Simulation summary

compound; symmetry; case; theory; result
(1 1 0)-oriented ordered Hf0.8Zr0.2Co surface; #123; film 8.8 angstroms in thickness; MACE-MPA-0 (machine-learned potential); surface energy 1.60 J/m2
AlOCl; -; neutral O vacancy defect (Vac_{O}) in a sheet, supercell size: 24 atoms; HLE17; valence band maximum below the vacuum level 9.74 eV
Y3MnAl3SiGe; P-6; -; SevenNet-0 (machine-learned potential); "transverse elastic wave velocity in the polycrystal 2.504 km s⁻¹; θD from the mean sound velocity 310.2 K"
(0 0 1)-oriented Y2GeSb surface; #63; film 4.1 angstroms in thickness; SG4; calculated minimum direct band gap 0.554 eV
Ca2Ni3O8; C2/m; (110) surface, 10.0 Å film; r2SCAN+rVV10; valence band maximum below the vacuum level 5.43 eV
(0 1 0)-oriented Ga2NP surface; #8; film 3.5 angstroms in thickness; LDA; E_vac − E_CBM 3.23 eV
h-BN; #194; atomically thin sheet, 5 layers thick; HSEsol; valence band maximum below the vacuum level 6.68 eV
NaAg3S2; Fd-3m; Cu substituting for Ag, 1 in 12; r2SCANh; "calculated widest band gap in the vicinity of the Fermi level 1.869 eV; calculated HOMO-LUMO energy gap ΔEHL 1.869 eV"